## otherwise clean Si0.5Ge0.5(001)-2×1, strained to the lattice of Si (−2.0%), reaction Ge2H5* → GeH2* + GeH3* (decomposition of an adsorbed fragment; the group's GeH3 moves to a surface Si atom that is three or more bonds from its site, and its Ge atom bonds to a surface Ge atom that is two bonds from its site) at the two atoms of one dimer (Si-Ge2H5 and Si-H), 2.36 nm² cell
HSE06-D3(BJ)//r2SCAN+rVV10 results
remark: not checked against measurements; a bare dimer is flat rather than buckled in some state; a state with two lone dangling bonds may have a lower, spin-polarized form; its electronic state is in doubt; one random arrangement of the alloy; other bonds change too; the surface rearranged as it relaxed
reaction energy ΔE: 0.12 eV

## reaction Ti(cyclo[CCHCHCHCH])(Cp)* → Ti(Cp)* + cyclo[CCHCHCHCH]* on Si/Ti-terminated Ti5Si3(0001)
r2SCAN+rVV10//rev-vdW-DF2 results
remark: this method puts whole depositions too far uphill; run without spin, with rev-vdW-DF2's change with spin added; the program warned about an electronic state; an adsorbate's ring lies on the surface, and has nearly left its metal
reaction energy with each species adsorbed separately: 0.02 eV

## hydroxylated anatase TiO₂(001), OH_t density = 4.7 nm⁻² (t = terminal), reaction O-H* + O-Ti(OtBu)3* → (O)2Ti(OtBu)2* + tBuOH (later ligand exchange; following O-H* + Ti(OtBu)4 → O-Ti(OtBu)3* + tBuOH; the grafted Ti is bonded to one O and one OH of the surface), cell cross-section 1.28 nm² parallel to the surface
r2SCAN+rVV10 results
remark: not checked against measurements
reaction energy including product desorption: 1.59 eV
reaction energy to the separated products at the best site found: 0.64 eV
reaction energy to the adsorbed products, before desorption: 0.16 eV
desorption energy of the volatile product: 1.43 eV

## Si₃N₄ (amorphous, surface NH₂: 4.3 nm⁻², surface NH: 4.3 nm⁻²), etch step (*N)SiF3 + HF(g) → *NH + SiF4(g) (HF breaking the last Si-N back bond; once the site has reacted with 2 HF; the site also has a dative bond to *NH2), pentacoordinate Si, starting bonds 1.61/1.61/1.63 Å to F and 1.73/2.15 Å to N, dissociation of the 1.73 Å bond, 1.16 nm² per cell
rev-vdW-DF2//r2SCAN+rVV10 results
remark: not checked against measurements; its edge-sharing tetrahedra may be unusually reactive; one patch of a glass that a learned potential made; one site of one small amorphous model; the surface is metastable, as it has a lower form
net energy change from isolated reactants to isolated products: -0.45 eV
ΔE (separated reactants → adsorbed products): -1.04 eV
E_des of the gaseous product: 0.60 eV

## the reaction AlBr2Cl* → AlBrCl* + Br* on Al-terminated D023-ZrAl3(110)
RPBE//rev-vdW-DF2 results
remark: this method puts whole depositions too far uphill
reaction energy with each species adsorbed separately: -0.18 eV

## hydroxylated monoclinic HfO₂ (1̄11) with terminal OH, bridging OH and H₂O densities of 2.3, 2.3 and 2.3 nm⁻² respectively, reaction O-H* + AlMe3 → O-AlMe2* + CH4 (first ligand exchange), cell cross-section 1.31 nm² parallel to the surface
RPBE//r2SCAN+rVV10 results
remark: not checked against measurements
E(separated products) − E(separated reactants): -2.31 eV
reaction energy at the most stable site found, from separated reactants to separated products: -2.36 eV
ΔE_rxn from the separated reactants to the adsorbed products, prior to desorption: -2.16 eV
desorption energy of the volatile product: -0.15 eV

## borophosphosilicate glass with three B and two P to 14 Si (modelled as Si28B6P4O75), reaction Si-O + CH3OH → Si-OCH3 + H-O of one molecule with one Si-O bond, at one 1.6 Å bond picked as typical, with the attacked Si bonded to 4 O, and the leaving O to 2 Si at an angle of 138° to the bond
r2SCAN+rVV10 results
remark: this method missed its lab check on reaction energies; the glass is a bond-switching model
overall reaction energy from the free gas molecule and guest-free glass to the product (negative if downhill): 0.40 eV

## Ge(110) with one H on each top Ge atom, etch step (*Ge)(*GeH)GeCl2 + Cl(g) → (*GeH)GeCl3 + *Ge• (Cl• breaking the Ge-Ge back bond; once the site has reacted with 1 HCl), simulation cell with a 1.36 nm² cross-section parallel to the surface
RPBE//r2SCAN+rVV10 results
remark: not checked against measurements; without the halogen atom's spin-orbit coupling
energy of the product relative to the separated reactants: -2.81 eV

## the reaction CH3CHCH2N(CH3)CH3* → CH3N(CH3)CH2CHCH2* + H* on Al-terminated Ni2Al3(10-11)
rev-vdW-DF2 results
remark: not checked against measurements
reaction energy with each species adsorbed separately: -0.17 eV

## reaction Si(CH3)3(OCH(CH2N(CH3)2)(CH3))* → Si(CH3)2(OCH(CH2N(CH3)2)(CH3))* + CH3* on Ni(111)
r2SCAN+rVV10//rev-vdW-DF2 results
remark: not checked against measurements
reaction energy with each species adsorbed separately: -0.67 eV

## the reaction CH3CH* → CH3* + CH* on Mo/Si-terminated tetragonal MoSi2(110)
r2SCAN+rVV10//rev-vdW-DF2 results
remark: not checked against measurements
reaction energy with each species adsorbed separately: -0.60 eV

## the reaction chd* → cyclo[CH2CHCHCHCHCH]* + H* on Ru(0001) precovered with 5.9 Cl per nm², 1.02 nm² cell, chd: 1,3-cyclohexadiene
RPBE//rev-vdW-DF2 results
remark: not checked against measurements
reaction energy with each species adsorbed separately: -0.24 eV